{"compound": "amorphous HfO2 with 6.7 OH/nm²", "system": "reaction O-[C6H11]* + Hf(NMe2)4 → O-Hf(NMe2)3* + [C6H11]NMe2 (Hf(NMe2)4 = tetrakis(dimethylamido)hafnium) at a full inhibitor layer of 3-hexyne (bound by hexyne + H* → C6H11*; 2.5 per nm²), in-plane cell area 1.19 nm²", "method": "HSE06-D3(BJ)//r2SCAN+rVV10", "remark": "not checked against measurements; one patch of a glass that a learned potential made", "reaction energy (from the separated reactants to the adsorbed products) [eV]": -0.57}